{"formula": "Zr4AuIn3", "sg": "P4/mmm, tetragonal", "xc": "r2SCAN", "mean density of states in a window of roughly ±0.2 eV centred on E_F [states/eV per atom]": 0.621, "Voigt–Reuss–Hill shear modulus [GPa]": 51.08, "VRH Young's modulus [GPa]": 132.3, "elastic stiffness constant C11 [GPa]": 157.0, "elastic stiffness constant C12 [GPa]": 75.78, "elastic stiffness constant C13 [GPa]": 86.85}
{"formula": "CaCuO2", "sg": "Pmmn", "xc": "PBEsol", "enthalpy of formation [eV per atom]": -1.67}
{"formula": "YNi2C2", "sg": "Fddd, orthorhombic", "xc": "HSE06", "atomic volume [A^3/atom]": 11.3}
{"formula": "Ag2FeSnS4", "sg": "Fmm2", "measured": "Ag2FeSnS4 (phase not stated): formation enthalpy = -330.18 kJ/mol (298 K, from EMF temperature dependence, 298-411 K)", "xc": "rSCAN", "remark": "doubtful: it includes the strain energy of another functional's geometry", "enthalpy of formation [eV per atom]": -0.37}
{"formula": "ordered Cs1.5Rb0.5S", "sg": "P-4m2, tetragonal", "xc": "SevenNet-l3i5 (machine-learned potential)", "elastic stiffness constant C44 [GPa]": 2.78, "Hill-averaged Poisson ratio": 0.339, "aggregate compressional wave velocity V_P [km s⁻¹]": 2.391, "shear sound speed (polycrystalline) [km s⁻¹]": 1.181, "elastic Debye temperature θ_D [K]": 110.6}
{"formula": "Ir7Sn", "sg": "Fm-3m, cubic", "xc": "HSE06", "bulk elastic modulus [GPa]": 346}
{"formula": "Ti3NiS6", "sg": "R-3, rhombohedral", "case": "under uniaxial strain of -1.5% in the [1-100] direction", "xc": "GFN1-xTB (tight binding)", "remark": "doubtful: it relaxed to a cell whose proportions differ from the given one's by over 8%", "mean density of states in a window of roughly ±0.2 eV centred on E_F [states/eV per atom]": 2.032, "elastic strain energy [meV/atom]": 0.710, "uniaxial stress (+ tensile, − compressive) [GPa]": -1.193}
{"formula": "Ta4IrRhCo2", "sg": "Amm2, orthorhombic", "case": "cell parameters taken from Zr4IrRhCo2", "xc": "HSE06", "magnetic moment per atom [μB per atom]": 0.49}
{"formula": "Hf2S", "sg": "P6_3/mmc, hexagonal", "xc": "MACE-MPA-0 (machine-learned potential)", "atomic volume [A^3/atom]": 19.6}
{"formula": "Mg2SnSiN4", "sg": "I-4", "xc": "PBEsol+D3", "elastic stiffness constant C13 [GPa]": 129.2, "elastic stiffness constant C33 [GPa]": 160.8, "elastic stiffness constant C44 [GPa]": 119.6, "Hill-averaged Poisson ratio": 0.295, "aggregate compressional wave velocity V_P [km s⁻¹]": 7.481, "shear sound speed (polycrystalline) [km s⁻¹]": 4.030}
{"formula": "C6H6N4O2", "sg": "P-1, triclinic", "case": "(001) biaxial strain, ε_∥ = +3%, ε_⊥ = 0", "xc": "HISS", "calculated E_g^dir [eV]": 4.833, "hole effective mass m_h* harmonically averaged over directions [m₀]": 5.317}
{"formula": "In3Ga4BN8", "sg": "P3m1, trigonal", "xc": "GFN1-xTB (tight binding)", "atomic volume [A^3/atom]": 13.4}
{"formula": "Y2Zn17", "sg": "R-3m, rhombohedral", "case": "(0001) in-plane biaxial strain of +2.4%", "xc": "r2SCAN", "strain along the (0001) plane normal [%]": -0.983}
{"formula": "Cr4Cd2CAs", "sg": "P-3m1", "xc": "HSE06", "remark": "not the ground state; doubtful", "mean density of states in a window of roughly ±0.2 eV centred on E_F [states/eV per atom]": 0.555}
{"formula": "In5B2N5P2", "sg": "R3m, rhombohedral", "xc": "r²SCAN+rVV10", "remark": "doubtful: the result may have an error that comes from the set-up or the analysis", "mean radius of the first coordination shell around the indium site [angstrom]": 2.413}
{"formula": "B8AsP3Sb4", "sg": "C2, monoclinic", "xc": "SOGGA11", "conduction-band effective mass [m₀]": 0.28}